r2SCAN gives a $\mathrm{Au_{Ir}}$ center in IrCoPt (I4mm) (1 in 18) (remark: doubtful) a density of states within about 0.4 eV of the Fermi energy of 0.993 states/eV per atom, a spin polarisation of the electronic states near the Fermi level of 0.91 %, a total spin moment m$_{s}$ of the cell of 0.889 μ_B and a maximum spin magnetic moment on a single atom of 2.135 μ_B.
WC gives Hf$_{2}$ZrPd$_{4}$Si$_{4}$ (Immm) (remark: doubtful: it includes the strain energy of another functional's geometry) an enthalpy of formation of -0.93 eV atom⁻¹.